DFT results

Compound & Space group & Case & Functional & Remark & Result \\
\hline
Hg3SeTe2 & P-3m1, No. 164 & lattice fixed to that of Pb3SeTe2 & PBEsol & doubtful & density of states within about 0.2 eV of the Fermi level 0.673 states/eV per atom \\
Mn2LuSb2 & P-3m1, No. 164 & - & PBE & - & density of states within about 0.2 eV of the Fermi level 0.595 states/eV per atom; largest spin moment on one atom 3.963 μB \\
FeSc6Sb2 & P-62m, No. 189 & under biaxial strain of -1% in the (0001) plane & r2SCAN+rVV10 & - & density of states within about 0.2 eV of the Fermi level 0.887 states/eV per atom \\
Rh3MnB2C2 & P-6m2, No. 187 & [0001] axis strained uniaxially by -1.2% & PBE & - & density of states within about 0.2 eV of the Fermi level 0.282 states/eV per atom \\